1. SiH₄ on the hydroxylated (0001) surface of hexagonal La₂O₃ carrying 10.0 OH groups per nm², not dissociated, surface concentration 0.83E14 cm-2: ωB97M-V//r²SCAN+rVV10 (remark: not checked against measurements; one of several forms of this termination; the surface is metastable, as it has a lower form) Ead (negative values indicate attraction to the surface) -0.38 eV
2. F adsorbed on Si(100)-(2×1):Br, one Br per dimer atom, coverage of 0.85 nm⁻²: RPBE-D3//r²SCAN+rVV10 (remark: not checked against measurements; a bond of the surface opens) Ead (negative values indicate attraction to the surface) -3.37 eV, adsorption energy with respect to 1/2 F₂(g) -2.39 eV
3. ZrCp(NMe2)3 adsorbed on bare anatase TiO2(101), not dissociated, surface concentration 0.52E14 cm-2: HSE06-D3//r²SCAN+rVV10 (remark: not checked against measurements) Ead (negative values indicate attraction to the surface) -1.94 eV
4. atomic O adsorbed on Ge(100)-(2×1), with one OH and one H on each dimer, and every OH on the same side of the row, coverage 0.78 per nm²: RPBE-D3//r²SCAN+rVV10 (remark: not checked against measurements; a bond of the surface opens) Ead (negative values indicate attraction to the surface) -5.28 eV, adsorption energy with respect to 1/2 O₂(g) -2.39 eV
5. SiH3OC(CH3)(CHC(CH3)(O)) adsorbed on Mo(110): optB88-vdW//rev-vdW-DF2 (remark: the same calculation in rev-vdW-DF2 missed its lab check; a lower, chelated state may have been missed; some starts fell apart, so it may be short-lived) adsorption energy, with more negative values meaning stronger binding -4.21 eV, E_form using CH₄, H₂O, SiH₄ and H₂ gases as references 0.78 eV
6. PH3 adsorbed on fluorinated α-Al2O3(0001), with 15.3 bridging F per nm², coverage 0.73 per nm², intact: rev-vdW-DF2//r²SCAN+rVV10 (remark: not checked against measurements) Ead (negative values indicate attraction to the surface) -0.14 eV
7. NH₃ on the (0001) face of β-Si₃N₄ with surface densities of 6.0 nm⁻² F and 6.0 nm⁻² NH, not dissociated, surface concentration 0.67E14 cm-2: ωB97M-V//r²SCAN+rVV10 (remark: not checked against measurements) Ead (negative values indicate attraction to the surface) -0.44 eV
8. SiH(NMe2)3 adsorbed on fluorinated monoclinic HfO2(-111), with 18.3 F per nm², not dissociated, surface concentration 0.76E14 cm-2: ωB97M-V//r²SCAN+rVV10 (remark: not checked against measurements; the surface is metastable, as it has a lower form; a bond of the surface opens) Ead (negative values indicate attraction to the surface) -1.69 eV
9. SiCl2I2 adsorbed on Si-terminated C49-TiSi2(021) (axes a < c < b): rev-vdW-DF2 (remark: this method missed its lab check) adsorption energy, with more negative values meaning stronger binding -0.62 eV, E_form using HCl, SiH₄, HI and H₂ gases as references -3.48 eV
10. Al(C₂H₅)₃ on Al/Ir-terminated IrAl(110): r²SCAN+rVV10//rev-vdW-DF2 (remark: the same calculation in rev-vdW-DF2 missed its lab check; a bond is so stretched that an adsorbate may be little more than its pieces; some starts fell apart, so it may be short-lived) adsorption energy, with more negative values meaning stronger binding -2.34 eV, energy of formation from Al(s), CH₄(g) and H₂(g) 2.54 eV
11. Sn(NEtMe)4 adsorbed on α-cristobalite SiO2(101) with 4.9 single silanols per nm², coverage 0.61 per nm², intact: RPBE-D3//r²SCAN+rVV10 (remark: the same calculation in r2SCAN+rVV10 missed its lab check) Ead (negative values indicate attraction to the surface) -1.41 eV
12. C₂H₄ on 4H-polytype SiC(0001) whose top Si atoms each carry one H, not dissociated, surface concentration 1.02E14 cm-2: HSE06-D3//r²SCAN+rVV10 (remark: not checked against measurements) Ead (negative values indicate attraction to the surface) -0.19 eV
13. HNEtMe adsorbed on bare Ru(0001), not dissociated, surface concentration 0.99E14 cm-2: r²SCAN+rVV10 (remark: this method missed its lab check) Ead (negative values indicate attraction to the surface) -1.63 eV
14. otherwise bare NiAl(110) slab with adsorbed ClSiMe3, not dissociated, surface concentration 1.08E14 cm-2: vdW-DF2 (remark: the same calculation in r2SCAN+rVV10 missed its lab check) Ead (negative values indicate attraction to the surface) -0.38 eV
15. acetylacetone (enol) adsorbed on fluorinated β-Ga2O3(010), with 2.9 terminal F and 8.7 bridging F per nm², not dissociated, surface concentration 0.73E14 cm-2: RPBE-D3//r²SCAN+rVV10 (remark: not checked against measurements; the surface is metastable, as it has a lower form) Ead (negative values indicate attraction to the surface) -1.45 eV
16. GaEt3 adsorbed on a free monolayer of h-BN, not dissociated, surface concentration 0.74E14 cm-2: rev-vdW-DF2//r²SCAN+rVV10 (remark: not checked against measurements) Ead (negative values indicate attraction to the surface) -0.64 eV
17. CH3CHCHC(CH3)O adsorbed on Si-terminated CoSi2(111): optB88-vdW//rev-vdW-DF2 (remark: the same calculation in rev-vdW-DF2 missed its lab check) adsorption energy, with more negative values meaning stronger binding -1.60 eV, E_form (ref. CH₄(g), H₂O(g), H₂(g)) 3.70 eV
18. AlMe3 adsorbed on bare MgO(100), coverage 0.71 per nm², intact: r²SCAN+rVV10 (remark: not checked against measurements; counts from the monomer, though the vapour can be largely dimers) Ead (negative values indicate attraction to the surface) -2.03 eV
19. H₂Se on clean Cu(111), not dissociated, surface concentration 1.14E14 cm-2: rev-vdW-DF2 (remark: the same calculation in r2SCAN+rVV10 missed its lab check) Ead (negative values indicate attraction to the surface) -0.52 eV
20. (3-aminopropyl)triethoxysilane adsorbed on hydroxylated monoclinic ZrO2(-111), with 4.5 bridging OH per nm², not dissociated, surface concentration 0.75E14 cm-2: ωB97M-V//r²SCAN+rVV10 (remark: not checked against measurements; a bond of the surface opens) Ead (negative values indicate attraction to the surface) -2.23 eV
21. pyridine adsorbed on fluorinated rutile SnO2(110), with 4.7 terminal F and 4.7 bridging F per nm², not dissociated, surface concentration 0.78E14 cm-2: RPBE-D3//r²SCAN+rVV10 (remark: not checked against measurements; depends on the slab's thickness) Ead (negative values indicate attraction to the surface) -0.86 eV
22. Pt(MeCp)Me3 adsorbed on bare Si0.5Ge0.5(100), with buckled dimers (p(2×2)), not dissociated, surface concentration 0.82E14 cm-2: r²SCAN+rVV10 (remark: this method missed its lab check; partly dissociated, with a bond stretched by over 18%; one random arrangement of the alloy; at best metastable, as a reacted form is lower in r2SCAN+rVV10) Ead (negative values indicate attraction to the surface) -1.96 eV
23. C₂H₂ on clean W(110), not dissociated, surface concentration 0.88E14 cm-2: r²SCAN+rVV10 (remark: this method missed its lab check) Ead (negative values indicate attraction to the surface) -4.99 eV
24. MoOCl adsorbed on the (110) facet of tetragonal-phase MoSi₂ terminated by molybdenum and silicon: optB88-vdW//rev-vdW-DF2 (remark: the same calculation in rev-vdW-DF2 missed its lab check) adsorption energy, with more negative values meaning stronger binding -5.38 eV, formation energy relative to Mo(s), HCl(g), H₂O(g) and H₂(g) -2.21 eV